{"compound": "reaction cyclo[C(CH2CH3)(O)CHCHCHCHCH]* → PhEt* + O* on Mo(110)", "system": "PhEt: ethylbenzene", "method": "RPBE//rev-vdW-DF2", "remark": "not checked against measurements", "reaction energy at infinite separation of the adsorbed species [eV]": -1.85}
{"compound": "Si(CH3)2(OH)* dissociation into Si(CH3)2* and OH* on Ru(0001)", "method": "RPBE//rev-vdW-DF2", "remark": "not checked against measurements", "reaction energy at infinite separation of the adsorbed species [eV]": 0.43}